Simulation summary

## cubic MgYCu4 [F-43m]
SevenNet-l3i5 (machine-learned potential) results
volume: 15.7 Å³ per atom